Calculated properties

Task: estimate the PBEsol on rescaled r2SCAN geometries result for a single He atom inserted into amorphous Ti35Al15N50 (averaged over supercells, no ZPE correction) (remark: not checked against measurements; leaves out a cell with no converged saddle; for H in metallic glasses such barriers are mostly above the measured ones; a learned potential made the glass).
Answer: activation energy of permeation (per atom, from He gas) 2.68 eV

Q: What does RPBE on rescaled r2SCAN geometries give for a single H atom inserted into amorphous Ru37Ta37N26 (one supercell, rate-limiting saddle of the lowest-barrier percolating path, Ru at 1.68 and 1.69 Å and Ta at 1.89 Å nearby, without ZPE) (remark: not checked against measurements; for H in metallic glasses such barriers are mostly above the measured ones; a learned potential made the glass)?
A: The activation energy of permeation (per atom, from H2 gas) is 0.63 eV and the activation energy of diffusion is 0.79 eV.

Task: estimate the r2SCAN meta-GGA result for a single Cl atom inserted into amorphous Ti42C17N41 (averaged over supercells, no ZPE correction) (remark: not checked against measurements; the glass itself settled at a saddle, which makes this unsure; an unconverged hop may be higher; leaves out a cell with no converged saddle; for H in metallic glasses such barriers are mostly above the measured ones; a learned potential made the glass).
Answer: activation energy of permeation (per atom, from Cl2 gas) 2.97 eV

Task: estimate the RPBE on rescaled r2SCAN geometries result for an extra O atom in amorphous Cu50Ta50 (in one cell, at the highest saddle of the easiest endless path, with nearby atoms Cu 1.93, Ta 2.01, Ta 2.06, Ta 2.36 Å away, without zero-point energy) (remark: not checked against measurements; for H in metallic glasses such barriers are mostly above the measured ones; a learned potential made the glass).
Answer: activation energy of permeation (per atom, from triplet O2 gas) -1.63 eV and activation energy of diffusion 1.73 eV

Task: estimate the r2SCAN meta-GGA result for a single Cl atom inserted into amorphous Ta50Si20N30 (averaged over supercells, no ZPE correction) (remark: not checked against measurements; a lower path may have been missed; the chain of hops may not join up in DFT; for H in metallic glasses such barriers are mostly above the measured ones; a learned potential made the glass).
Answer: activation energy of permeation (per atom, from Cl2 gas) 3.95 eV

Q: What does PBEsol on rescaled r2SCAN geometries give for a single O atom inserted into amorphous TaB2 (averaged over supercells, no ZPE correction) (remark: not checked against measurements; a saddle's energy may be too low, if the glass itself settled; one hop may have a higher saddle; an unconverged hop may be higher; for H in metallic glasses such barriers are mostly above the measured ones; a learned potential made the glass)?
A: The activation energy of permeation (per atom, from triplet O2 gas) is 0.58 eV.

Task: estimate the RPBE on rescaled r2SCAN geometries result for an extra Ar atom in amorphous TaN (mean over cells, without zero-point energy) (remark: not checked against measurements; a saddle's energy may be too low, if the glass itself settled; leaves out a cell with no converged saddle; for H in metallic glasses such barriers are mostly above the measured ones; a learned potential made the glass).
Answer: activation energy of permeation (per atom, from Ar gas) 8.86 eV and activation energy of diffusion 5.04 eV

Task: estimate the r2SCAN meta-GGA result for a single H atom inserted into amorphous W2C (individual cell, highest-lying saddle on the easiest path for long-range transport, W at 1.75, 1.84, 2.12 Å, zero-point vibrational energy omitted) (remark: not checked against measurements; for H in metallic glasses such barriers are mostly above the measured ones; a learned potential made the glass).
Answer: activation energy of permeation (per atom, from H2 gas) 0.83 eV and activation energy of diffusion 0.81 eV